DFT results

| Compound | Symmetry | System | Functional | Result |
|---|---|---|---|---|
| Ta2Mn | I4/mmm | - | HSE06 | calculated energy band gap 0.00 eV |
| Zr2TaWSi2 | Pmn21 | - | MACE-MPA-0 (machine-learned potential) | isotropic shear modulus μ (Hill approximation) 107.3 GPa; Young's modulus (Voigt–Reuss–Hill average) 270.9 GPa; largest normal-mode wavenumber at the simulation cell's Brillouin-zone center 371.6 cm^-1; ν_VRH 0.262; polycrystalline P-wave velocity 5.880 km s⁻¹; shear sound speed (polycrystalline) 3.340 km s⁻¹ |
| barium gold phosphide Ba2AuP | I4/mmm | - | r2SCAN | calculated energy band gap 0.90 eV |
| BeHgS2 | R3m | (11-20) surface, 7.5 Å film | r2SCAN | calculated energy band gap 1.97 eV |